When rhombohedral La2GeI2 (#166) is calculated with r2SCAN+rVV10, the bulk modulus B is 24 GPa.

When tetragonal Ga4CuCo3 (#123) is calculated with DFT-r2SCAN, the bulk modulus B is 165 GPa.

When cubic CoV6As (#200) is calculated with DFT-r2SCAN, the bulk modulus B is 204 GPa.

When tetragonal Zn5Au4Ta (#123) is calculated with DFT-r2SCAN, the bulk modulus B is 144 GPa.